An O atom (neighbours In at 2.07 Å (which has 5 O), In at 2.11 Å (5 O), In at 2.15 Å (6 O); 2.51 Å from the defect) at an O vacancy holding one H (charge -1; as H on metal; the missing O was bonded to 1 In, 1 Ga and 2 Zn; nearest metals Ga at 1.7 Å, Zn at 1.9 Å, In at 2.4 Å, Zn at 2.5 Å and Ga at 3.5 Å) in amorphous InGaZnO₄ quenched at 3 K/ps was studied in r2SCAN meta-GGA (remark: such values missed their lab check; a learned potential made the glass; it may ionize in a larger cell; metals trap two of the electrons, and in HSE06 such forms are almost never as stable as charge +1), where its quadrupole coupling C_Q of ¹⁷O equals 6.19 MHz and its field-gradient asymmetry η equals 0.18.